Simulation summary

r²SCAN gives TiMoNiAl (space group F-43m, #216) a V/N of 14 Å^3/atom.
AM05 predicts that Sr2FeCuO6 (space group R-3) has a net spin moment of 0.4 μB/atom.
r²SCAN gives Mg3Zr2 (space group R-3m, #166) (+3% biaxial strain in the (0001) plane, other dimensions held) a mean nearest-neighbour distance of 3.178 angstrom, a minimum first-shell distance around Mg of 3.239 angstrom and a maximum first-shell Mg–neighbour separation r_max of 3.323 angstrom.
SevenNet-l3i5 (machine-learned potential) predicts that Ti2TaNbN4 (space group P3m1, #156) has a V/N of 13 Å^3/atom.